compound; symmetry; functional; remark; ΔH_mix relative to RuNi2Al3 (P4/mmm) and RuNi2Ge3 (P4/mmm) [meV atom⁻¹]
tetragonal RuNi2Al2Ge; I4/mmm; LDA; doubtful: it includes the strain energy of another functional's geometry; -15.79